Crystal & Symmetry & Case & Theory & Remark & Result \\
\hline
interstitial H in amorphous In-Ga-Zn oxide (In:Ga:Zn = 1:4:1) & - & - & HSE & a learned potential made the glass; probably too shallow; leaves out levels buried in the valence band & standard deviation over sites of the occupied Kohn-Sham level of H, charge -1 0.25 eV \\
an isolated pair of neutral Ag and Bi atoms & - & lowest electronic state found, relative to the separate atoms & scalar-relativistic LDA & not checked against measurements; lacks spin-orbit coupling, which matters here & V(r = 2 Å) 1.344 eV; V(r = 2.2 Å) -1.202 eV; V(r = 2.4 Å) -2.117 eV \\
bare (111) face of platinum & - & Mo(CO)6 adsorbed, A = 1.07 nm², P = 10 Pa & transition-state theory on r2SCAN+rVV10 & a lower, reacted state exists; its electronic state is in doubt & log10 of the equilibrium fractional coverage by the intact molecule at 250 °C, ignoring reactions 0.0 \\
low-density amorphous structure of InGaZnO4 at 5.24 grams per cubic centimetre & - & In atom (bonded to 6 O; 3.51 Å from the defect) at interstitial H (charge +1; as a hydroxyl; nearest metals Ga at 2.3 Å, Zn at 2.6 Å, Zn at 2.8 Å, Ga at 3.3 Å and In at 3.5 Å) & HSE06 on r2SCAN geometries & such values missed their lab check, which had only other elements; a learned potential made the glass & ¹¹⁵In nuclear quadrupole coupling constant (C_Q) 249 MHz \\
hydroxylated α-cristobalite SiO2(101) (single silanols, 4.9 OH/nm²) & - & C atom (in a molecule with no bond to the surface; bonded to 3 H and C) of intact adsorbed BuOH, θ = 0.61 nm⁻² & r2SCAN+rVV10 & - & r(C-H) 1.09 angstrom; carbon–carbon bond length 1.52 angstrom; height along the surface normal, measured from the adsorbate-free slab's topmost heavy atom 2.4 angstrom \\
Si(001) surface with a 2×1 surface unit cell and Cl termination & - & reaction SiH4(g) + Cl* → H* + SiH3Cl(g) (exchange with a surface group; the two bonds swap partners) at a surface Si atom, 2.36 nm² supercell & transition-state theory on HSE06-D3(BJ)//r2SCAN+rVV10 & not checked against measurements & log10 of the gas-surface reaction rate in s⁻¹ per free site at a reactant gas pressure of 1 Torr and 400 °C -7.7; log10 of the gas-surface reaction rate in s⁻¹ per free site at a reactant gas pressure of 1 Torr and 600 °C -5.2; log10 of the gas-surface reaction rate in s⁻¹ per free site at a reactant gas pressure of 1 Torr and 800 °C -3.6; log10 of the gas-surface reaction rate in s⁻¹ per free site at a reactant gas pressure of 1 Torr and 1000 °C -2.5 \\
the gas-phase ligand exchange IrF6 + SiH3N(CH3)2 → Ir(N(CH3)2)F5 + SiH3F & - & - & transition-state theory with Eckart tunneling on r2SCAN-D4//ωB97X-D3(BJ) & not checked against measurements; in ωB97M-V at 300 °C it's limited by collisions, so only an upper bound; needs a change of spin, so may be far slower; overstated, as the saddle lies below the reactants; strong spin-orbit coupling is left out & log10 k at 100 °C (quartet path, high-pressure limit, k in cm³ molecule⁻¹ s⁻¹) -12.1; log10 k at 200 °C (quartet path, high-pressure limit, k in cm³ molecule⁻¹ s⁻¹) -12.4; log10 k at 300 °C (quartet path, high-pressure limit, k in cm³ molecule⁻¹ s⁻¹) -12.5; log10 k at 400 °C (quartet path, high-pressure limit, k in cm³ molecule⁻¹ s⁻¹) -12.6 \\
antipolar Pbca phase of Hf0.5Zr0.5O2 with 6.25% Ti substitution on the cation sublattice & - & zero pressure, one Hf15Zr15Ti2O64 SQS & DFT-LDA & not checked against measurements & shortest lattice parameter of the pseudocubic cell 4.947 angstrom; intermediate pseudocubic lattice parameter 5.000 angstrom; largest pseudocubic lattice parameter 5.177 angstrom \\
the gas-phase dissociative ionization e⁻ + AlH3(NCMe) → AlH3 + MeCN⁺ + 2 e⁻ & - & NCMe: acetonitrile & PBE0-D3(BJ)//ωB97X-D3(BJ) & not checked against measurements & thermochemical threshold at 0 K 12.71 eV \\
decomposition of chemisorbed or physisorbed SiHCl3 to surface-bound SiHCl2 and Cl on Co/Si-terminated CoSi2(110) & - & - & rev-vdW-DF2 & not checked against measurements & ΔE_rxn (species adsorbed separately) -0.89 eV \\
the aqueous cleavage of the Si-H bond of SiH2(GeH3)-H (a cluster model of SiGe) by water & - & 3 further explicit waters, in pure water, direct path with no adduct & r2SCAN-D4/SMD//B3LYP-D4 & this method missed its lab check & free energy of the pre-reaction complex with respect to the isolated reactants at 25 °C 22.5 kJ mol⁻¹; Gibbs energy of the activated complex minus that of the isolated reactants at 25 °C (Si–O formation and Si–H rupture with 4-fold hydrogen transfer) 112.2 kJ mol⁻¹; free energy of the product complex with respect to the isolated reactants at 25 °C -38.0 kJ mol⁻¹ \\
aqueous conversion of [Cu(C2O4)2(H2O)]²⁻ (square pyramidal, doublet, ligand bound by 4 carboxyl O) to [Cu(C2O4)2]²⁻ (square planar, doublet, ligand bound by 4 carboxyl O) & - & balanced by liquid water; ligand, in any protonation state: oxalate & LC-ωPBE-D3(BJ)/SMD//B3LYP-D4 with no outer waters & not checked against measurements & standard Gibbs free energy change at 25 °C -4.1 kJ mol⁻¹ \\
rock-salt MgO & - & Sn_{Mg} defect, defects of charge +2 at 1×10²⁰ cm⁻³, 300 K, single-mode relaxation time approximation, no scattering by free electrons or holes & PBEsol (partly with r2SCAN force constants) + T-matrix and Boltzmann transport & the same calculation in r2SCAN missed its lab check on dopants that give free carriers; the defect's scattering is probably a little low & phonon frequency at 50% cumulative lattice thermal conductivity 6.5 THz; phonon mean free path Λ corresponding to a normalized cumulative thermal conductivity of 50% 23 nm \\
decomposition of chemisorbed or physisorbed CHNCC to surface-bound CCNC and H on Al/Co-terminated CoAl(110) & - & - & optB88-vdW//rev-vdW-DF2 & not checked against measurements & ΔE_rxn (species adsorbed separately) -0.11 eV \\
a-InGaO (In:Ga = 1:2) & - & In atom (bonded to 6 O; 2.69 Å from the defect) at interstitial H (charge -1; as H on metal; nearest metals Ga at 1.8 Å, In at 1.9 Å, In at 2.7 Å, Ga at 2.9 Å and Ga at 3.4 Å) & r²SCAN & not checked against measurements; a learned potential made the glass; usually not the lowest form at this charge; without the cell's charged background, about 0.2 eV higher per unit of positive charge; with the core hole its sign may differ & In 1s BE shift (initial state only) vs. mean In BE of the defect-free film -0.68 eV; In 1s binding energy shift in the initial-state approximation, relative to the same atom without the defect -0.09 eV \\
amorphous In-Ga-Zn-O (In:Ga:Zn = 1:1:2) & - & Zn atom (neighbours O at 1.97, 2.03 and 2.11 Å; H at 1.64 Å; nearest metal Zn at 2.77 Å; 1.64 Å from the defect) at interstitial H (charge -1; as H on metal; nearest metals Zn at 1.6 Å, Zn at 1.9 Å, Zn at 2.6 Å, Ga at 2.8 Å and Zn at 3.2 Å) & r²SCAN & such values missed their lab check; a learned potential made the glass; usually not the lowest form at this charge & ⁶⁷Zn C_Q 44.0 MHz; EFG asymmetry parameter η 0.28 \\
wurtzite GaN & #186 & (F_{i}–Al_{Ga}) defect complex, charge +1, Cs symmetry, local vibrational mode: the highest of 7 & r²SCAN & - & wave number within the harmonic approximation 788 1/cm \\
nitrogen vacancy near the Si3N4/Si(001) interface & - & d = 3.2 Å from interface 1 into a-Si3N4, local coordination 3 × Si & r²SCAN & one site in one model; the defect moves or rebonds away from this site; the same calculation in HSE06 missed its lab check & ε(+1/-1) − E_VBM, Si 0.31 eV \\
a free-standing (100) film of 6 cation layers cut from antipolar orthorhombic (Pbca) HfO2 & - & indexed on a 10.0 × 5.2 × 5.0 Å cell, with 2 HF taken up on each face per 26 Å² cell & LDA on r2SCAN+rVV10 geometries & not checked against measurements; sensitive to the arrangement of H & absolute vacuum-level difference between the two surfaces 0.00 eV \\
MgCuSn & F-43m & r2SCAN structure & r²SCAN & - & ballistic conductance per unit area across the (001) plane 0.704 ×10¹⁵ S/m²; ballistic conductance per unit area across the (110) plane 0.686 ×10¹⁵ S/m²; ballistic conductance per unit area across the (111) plane 0.712 ×10¹⁵ S/m² \\
bare (110) face of tungsten & - & reaction Mo(PhEt)2 → C16H19Mo* + H* (by C-H scission; Mo(PhEt)2 = bis(ethylbenzene)molybdenum) at a full inhibitor layer of 3-hexyne (bound by hexyne → C6H9* + ½ H2; 3.4 per nm²), less one molecule per cell,, A = 1.48 nm², P = 10 Pa & transition-state theory on r2SCAN+rVV10 & not checked against measurements; with estimated vibrations & activation energy of the reaction from the adsorbed state, from the local Arrhenius slope at 250 °C 0.45 eV; log10 of the pre-exponential factor for the reaction from the adsorbed state in s⁻¹ at 250 °C 11.6; lg(k/s⁻¹) for the reaction starting from the adsorbed state, 250 °C 7.3; log kb (base 10, backward reaction, s⁻¹) at 250 °C 3.0 \\
amorphous MoO3 with 4.1 OH per nm² (a model of molybdenum's native oxide) & - & reaction [C2H5O]* + Hf(NMe2)4 → NMe2* + [C2H5O]Hf(NMe2)3 (Hf(NMe2)4 = tetrakis(dimethylamido)hafnium) at a full inhibitor layer of ethanol (bound by EtOH + OH* → C2H5O* + H2O; 3.4 per nm²), less one molecule per cell,, 1.46 nm² cell & r2SCAN+rVV10 & not checked against measurements; a higher saddle may lie on the way; a structure isn't fully relaxed; from a constrained structure, not a true saddle; one patch of a glass that a learned potential made & activation barrier relative to the adsorbed state 0.52 eV \\
gas-phase ion-pair formation e⁻ + Hf(OtBu)3 → Hf(OtBu)2⁺ + OtBu⁻ + e⁻ & - & - & B2GP-PLYP-D3(BJ)//ωB97X-D3(BJ) & not checked against measurements & thermochemical threshold at 0 K 9.08 eV \\
the gas-phase dissociative electron attachment e⁻ + MoMeF5 → MoF5⁻ + CH3 & - & - & CCSD(T)//ωB97X-D3(BJ) & not checked against measurements; some of this molecule's thresholds have a large triples correction & thermochemical threshold at 0 K -2.28 eV \\